C54-TiSi2, ε_[100] = -2.4%, uniaxial
functional: TM
density of states within about 0.2 eV of the Fermi level: 0.362 states/eV per atom
energy relative to the unstrained cell: 9.289 meV/atom
uniaxial stress, positive in tension: -8.834 GPa